Calculated properties

DFT (r2SCAN) gives the Ge6 Ni1 Y2 (010) surface in Amm2, orthorhombic (4.0 Å thick film) a specific surface energy of 1.04 J m-2.
DFT (PBEsol) predicts that the thallium(I) hexafluoroantimonate (100) surface in C2/m, monoclinic (15.3 Å thick film) has a specific surface energy of 0.05 J m-2.